Calculated properties

| Crystal | Symmetry | Case | Method | Principal ¹⁴N hyperfine value (smallest in size) [MHz] | Principal ¹⁴N hyperfine value (middle in size) [MHz] | Principal ¹⁴N hyperfine value (largest in size) [MHz] | Core-polarization part of the isotropic ¹⁴N hyperfine coupling [MHz] |
|---|---|---|---|---|---|---|---|
| aluminum nitride | - | substitutional B on the Al site paired with a N self-interstitial (B_Al–Nᵢ), charge 0, spin 1/2, about Cs symmetry, nucleus: N with 1 N at 1.36 Å, 1 B at 1.51 Å and 3 Al at 2.07 to 2.29 Å, part of the defect and with the most spin | DFT-HSE06 | -7.10 | -8.06 | 86.6 | -31.0 |
| BN | F-43m | vacancy of B next to interstitial H, charge -1, spin 1/2, about Cs symmetry, nucleus: N with 3 B at 1.48 to 1.50 Å, 2.77 Å from the atom with the most spin, mean of 2 alike | DFT-HSE06 | 4.92 | 4.96 | 18.0 | -4.08 |
| β-Si3N4 | P63/m | interstitial Ir, charge +2, spin 1/2, about Ci symmetry, nucleus: N with 3 Si at 1.78 to 1.80 Å and 1 Ir at 2.26 Å, 2.26 Å from the atom with the most spin, mean of 2 alike | DFT-HSE06 | 1.38 | 1.43 | 2.37 | 0.05 |
| gallium nitride | - | substitutional Ca on the Ga site paired with substitutional Mg on the Ga site (Ca_Ga–Mg_Ga), charge 0, spin 1, about C1 symmetry, nucleus: N with 3 Ga at 1.95 to 1.99 Å and 1 Ca at 2.27 Å, 3.85 Å from the atom with the most spin | DFT-HSE06 | -4.03 | -4.07 | 48.8 | -17.9 |